Crystal; Space group; Case; Functional; Remark; Result
O/Ir(111) with 23.6 O atoms nm⁻² adsorbed on the originally clean surface; -; cell area 0.76 nm²; rev-vdW-DF2//r2SCAN+rVV10; "a rebuilt layer, which a real surface needn't reach; r2SCAN+rVV10 missed its lab check on level shifts; r2SCAN+rVV10's magnetism here may be an artefact"; "vacuum level relative to the Fermi level 5.91 eV; ΔΦ relative to the unmodified surface 0.14 eV"
Ta2N; P-3m1; free-standing 0.47 nm diameter [2-1-10] nanowire, 4 atoms per repeat, as Ta2N2; PBEsol on rescaled r2SCAN geometries; "this method missed its lab check on elements' work functions; counted from a Fermi level inside its gap"; workfunction ϕ 4.20 eV
HfN; Fm-3m; free-standing 0.8 nm diameter [110] nanowire, 14 atoms per repeat, as Hf7N7; r²SCAN; "this method missed its lab check on elements' work functions; magnetic here, unlike the bulk, perhaps spuriously; counted from a Fermi level inside its gap"; workfunction ϕ 3.52 eV
Co; Fm-3m; free-standing 1.27 nm diameter [110] nanowire, 30 atoms per repeat; GGA-PBEsol; this method missed its lab check on elements' work functions; workfunction ϕ 4.70 eV
orthorhombic palladium monosilicide; #62; suspended (001)-oriented film, 0.61 nm in thickness,, 8 atomic layers thick, Si surface and Pd subsurface layers on each side, 0.73 Å apart before relaxation; RPBE on rescaled r2SCAN geometries; this method missed its lab check on elements' work functions; workfunction ϕ 4.45 eV
tetragonal diplatinum silicide; #139; suspended (112)-oriented film, 0.61 nm in thickness,, thickness of 3 atomic planes; r²SCAN; this method missed its lab check on elements' work functions; workfunction ϕ 5.15 eV